DFT results

Calculations on gaseous RuCl3I with PW6B95-D3(BJ)//ωB97X-D3(BJ) (remark: a ground state's spin is unsure) yield a triplet energy relative to the singlet state of 20.1 kJ/mol and an energy of the quintet relative to the singlet of 24.9 kJ/mol.
Calculations on gaseous Ir(SiH3)2Cl3 with ωB97M-V//ωB97X-D3(BJ) (remark: a species has a lower, rearranged form; strong spin-orbit coupling is left out) yield a triplet energy relative to the singlet state of 31.3 kJ/mol.
Calculations on gaseous Co(CH3)(CO)3 with ωB97M-V//ωB97X-D3(BJ) yield a triplet energy relative to the singlet state of 3.8 kJ/mol.